DFT results

1. WNbO$_{4}$, thin film exposing the (100) face, ~10 Å thick ({110} of the parent tetragonal lattice): r2SCAN meta-GGA E$_{vac}$ − E$_{F}$ 4.72 eV
2. trigonal Mn$_{2}$Na$_{14}$O$_{9}$ (space group P-3), arsenic substitutional on oxygen (site 3 of 3), 1 of 9 replaced: r2SCAN meta-GGA calculated largest energy gap near the Fermi level 0.342 eV, calculated energy separation between the highest filled and lowest empty states 0.000 eV
3. monoclinic MoCrW$_{2}$O$_{12}$ (space group Cm): DFT-LDA (remark: doubtful: it includes the strain energy of another functional's geometry) alloy formation enthalpy from the Pm parent compounds WMoO$_{6}$ and WCrO$_{6}$ 2.540 meV/atom
4. orthorhombic NiCoSi$_{2}$(100) (space group Pmn2$_{1}$), 7.9 Å slab: vdW-DF-C09 D(E) averaged from about 0.2 eV below to about 0.2 eV above E$_{F}$ 0.481 states/eV per atom